Calculated properties

Crystal	Symmetry	Case	Theory	Remark	Result
BaMg<sub>2</sub>P<sub>2</sub>	I4/mmm, #139	-	PET-OMat-S (machine-learned potential)	-	formation enthalpy -0.9 eV/atom
VPd	P4/nmm	-	r²SCAN	-	formation enthalpy -0.2 eV/atom
Mo<sub>2</sub>GaC	P-6m2, #187	-	PBEsol	-	volume 13 Å3/atom
chalcopyrite CdSnAs2	I-42d	-	PBEsol	-	volume 28 Å3/atom
In<sub>2</sub>PbBi<sub>2</sub>	C2/m, #12	-	LDA	doubtful: it includes the strain energy of another functional's geometry	formation enthalpy 0.0 eV/atom
Ni<sub>2</sub>AgZn	P4/mmm, #123	-	HSE03	-	volume 13 Å3/atom
V<sub>6</sub>MoW<sub>3</sub>	Amm2, #38	on the lattice of Nb6MoW3	rev-vdW-DF2	-	density of states within about 0.2 eV of the Fermi energy 1.307 states/eV per atom
CrIr<sub>3</sub>	Pm-3m, #221	+3% uniaxial strain along [111]	r²SCAN	-	net magnetic moment μ 0.3 μB per atom
Lu<sub>3</sub>C	Immm, #71	on the lattice of Y3C	PBEsol	-	density of states within about 0.2 eV of the Fermi energy 1.229 states/eV per atom; average Fermi velocity 2.039 10⁵ m/s
Cu<sub>2</sub>BiAlOSe<sub>3</sub>	P1, #1	-	r²SCAN+D3(BJ)-ATM	-	effective mass of electrons 0.37 m0
Sr<sub>4</sub>HfGe<sub>3</sub>O<sub>12</sub>	P-1, #2	-	PBEsol	-	formation enthalpy -2.6 eV/atom
Y4C3	I-43d	-	PBEsol	without LO-TO splitting	highest optical phonon frequency at Γ 514 cm^-1